Computed values

Crystal & Space group & Case & Theory & Result \\
\hline
CdHfO$_3$ & R$\bar{3}$, rhombohedral & - & DFT (PBE) & D$_{calc}$ 8.30 g/cm3; formation energy with respect to competing phases 12 meV/atom; cohesion energy 5.77 eV atom⁻¹ \\
KCuH$_2$ & Immm, orthorhombic & - & DFT (r2SCAN) & D$_{calc}$ 2.77 g/cm3; formation energy with respect to competing phases -31 meV/atom; cohesion energy 2.55 eV atom⁻¹ \\
CeFeCoP2 & I-4m2 & - & DFT (r2SCAN) & volume per atom 14.7 A^3/atom \\
SrPtSn2Sb & I4mm & - & DFT (r2SCAN) & magnetization M 0.00 μB per atom \\
CrTaN2 & P63/mmc & - & DFT (r2SCAN) & bulk modulus K 310 GPa \\
Ti2ReRu3Ge2 & Pn-3m & - & DFT (r2SCAN) & D$_{calc}$ 10.85 g/cm3; formation energy with respect to competing phases 85 meV/atom; cohesion energy 6.03 eV atom⁻¹; DOS at the Fermi level 0.51 per eV per atom \\
Cr$_2$O$_3$ & R32, rhombohedral & - & r2SCAN+U & magnetization M 0.00 μB per atom \\
Rh$_2$IrSb$_3$Te$_3$ & P2$_1$, monoclinic & - & DFT (r2SCAN) & enthalpy of formation -0.51 eV atom⁻¹ \\
Rb2PdCl4 & I4/mmm & - & r2SCAN+rVV10 & magnetization M 0.03 μB per atom \\
CsPb & P42/nmc & - & DFT (r2SCAN) & D$_{calc}$ 5.50 g/cm3; formation energy with respect to competing phases 14 meV/atom; cohesion energy 2.14 eV atom⁻¹ \\
hexagonal BaZrSe3 & P63/mmc & - & r2SCAN+rVV10 & enthalpy of formation -1.89 eV atom⁻¹ \\
NaBaVO4 & P3m1 & - & r2SCAN+rVV10 & volume per atom 15.1 A^3/atom \\
Mg2 O6 Ru1 Sc1 & P1 & - & DFT (r2SCAN) & calculated E$_g$ (direct) 1.47 eV \\
Ta$_{12}$Re$_4$PdSe$_2$ & I4/mmm, tetragonal & - & DFT (r2SCAN) & volume per atom 17.5 A^3/atom \\
LiFeP & P4/nmm, tetragonal & spin polarisation off & DFT (r2SCAN) & shear modulus of elasticity 56 GPa; modulus of elasticity in tension 137 GPa \\
K$_2$NaAs$_7$ & Cc, monoclinic & - & hybrid DFT (HSE06) & calculated bandgap 2.04 eV \\